Q: What does HSE06 give for O11U2Y4 (space group No. 5)?
A: The computed smallest direct gap is 3.05 eV.

Q: What does r²SCAN give for O25P6Sr10 (space group No. 143)?
A: The computed smallest direct gap is 3.25 eV.

Task: estimate the r²SCAN result for AgAs2CdLa (space group No. 156).
Answer: computed smallest direct gap 0.86 eV

Task: estimate the r²SCAN result for O12PuTb6 (space group No. 148) (remark: 4f levels left out).
Answer: computed smallest direct gap 0.76 eV